First-principles data

[DFT-HSE06] monoclinic CdP4 (space group P21/c), (010) slab, film 10.2 angstroms in thickness (remark: doubtful: the cells may differ in a second way, such as a distortion that only some of them made, so their differences needn't come from the stated change): electron affinity = 3.90 eV
[revTPSS] vacancy-ordered double perovskite Cs2SnCl6 (space group Fm-3m), (111) slab, film 6.2 angstroms in thickness: electron affinity = 3.59 eV
[PBE+D3(BJ)] CdInAlS4 (space group R3m), sheet, 1 layer (remark: doubtful): electron affinity = 4.11 eV
[PBE0+D3(BJ)] wurtzite AgBr, (11-20) slab, film 17.4 angstroms in thickness: electron affinity = 4.00 eV; vs measured: AgBr (Fm-3m): electron affinity = 3.5 eV (approximate value)
[PBE+D3] monoclinic InGaAlN3 (space group P21), (001) slab, film 4.9 angstroms in thickness: electron affinity = 4.38 eV
[DFT (LDA)] monoclinic ordered Zr0.5Ti0.5O2 (space group P2/c), (001) slab, film 12.7 angstroms in thickness: electron affinity = 4.27 eV
[HSE06@PBE] tetragonal Na4OBr2 (space group I4/mmm), (001) slab, film 14.5 angstroms in thickness: electron affinity = 1.66 eV
[DFT (LDA)] CrCl3 (space group C2/m), sheet, 1 layer: electron affinity = 4.79 eV
[DFT-PBEsol] alpha-GeTe, (11-20) slab, film 10.4 angstroms in thickness: electron affinity = 4.26 eV; vs measured: GeTe (R3m): electron affinity = 4.2 eV (2e+20 carriers per cm³, from Al-Al2O3-GeTe junction, tunnelling)
[DFT-HSE06] Bi2Te3, neutral Bi-on-Te antisite (6-fold site) in a sheet, 35-atom cell: electron affinity = 5.29 eV
[PBE+D3(BJ)] hexagonal HfSe2 (space group P63/mmc), sheet, thickness 1 layer: electron affinity = 5.46 eV
[r²SCANh] trigonal Mg2Zn2S3Se (space group P3m1), (11-20) slab, film 7.9 angstroms in thickness: electron affinity = 2.83 eV
[HSE06@PBE] ZnTe, (110) slab, film 10.9 angstroms in thickness: electron affinity = 3.28 eV; vs measured: ZnTe (F-43m): electron affinity = 3.5 eV (300 K)
[revPBE] hafnon (HfSiO4), (110) slab, film 4.7 angstroms in thickness: electron affinity = 3.43 eV
[DFT (LDA)] trigonal MgBrI (space group P3m1), sheet, 2 layers thick: electron affinity = 3.03 eV
[DFT-r2SCAN] ZrSSe, sheet (remark: doubtful): electron affinity = 5.08 eV